formula & space group & method & lowest optical phonon at the zone centre (negative if imaginary) [cm⁻¹] \\
\hline
Y3RuTl3Ge2 & P-62m & DFT-PBEsol & 68.67 \\